Computed values

1. Ba3Ag2Sb4 in C2/m, #12: PET-MAD-S 1.6 (machine-learned potential) shear modulus (Hill average) 17.78 GPa, Young's modulus (Hill average) 46.32 GPa, Poisson's ratio (Hill average) 0.303, longitudinal speed of sound in a polycrystal 3.193 km/s, transverse speed of sound in a polycrystal 1.698 km/s, elastic Debye temperature 175.5 K
2. Ti7Mo6 in R-3m, #166: SevenNet-l3i5 (machine-learned potential) shear modulus (Hill average) 28.69 GPa, Young's modulus (Hill average) 81.47 GPa, elastic constant C11 229.7 GPa, elastic constant C12 159.7 GPa, elastic constant C13 138.7 GPa, elastic constant C33 200.7 GPa